Computed values

We ran a learned potential, in random cells that it relaxed and DFT didn't on NaGa2Al2 (No. 139) (pair: Al Ga) and found that its ordering energy from a machine-learned potential is 50 meV/atom.
We ran a learned potential, in random cells that it relaxed and DFT didn't on LiBaAuSb2 (P4/nmm) (pair: Au Li) and found that its ordering energy from a machine-learned potential is -33 meV/atom.